Formula, Case, Theory, Remark, E_seg relative to a substitutional site in bulk Ag (negative if bound) [eV]
"grain-boundary P in fcc Ag, S11 (113)[1-10] symmetric tilt boundary", "substitutional at the most compressed Ag site, one solute per 0.70 nm²", r²SCAN, this method missed its lab check, 0.09